formula & space group & functional & calculated energy band gap [eV] & measured \\
\hline
tetragonal yttrium orthoscandate & I4/mcm & RPBE & 3.06 & YScO3 (amorphous): band gap 6.0 eV (film) \\
RuSe2 & P63/mmc & PBE+rVV10L & 0.00 & RuSe2 (pyrite, Pa-3): optical gap 1.0 eV (polycrystal) \\